Simulation summary

## Zr$_{2}$TiMoS$_{8}$ [P2/m]
rev-vdW-DF2 results
ΔE$_{f}$: -1.35 eV/atom